First-principles data

crystal; space group; functional; remark; ΔH_mix relative to CdZn4O5 (I-4) and CdMg4O5 (I-4) [meV atom⁻¹]
CdMgZn3O5; P1; HSE; doubtful: it includes the strain energy of another functional's geometry; -4.170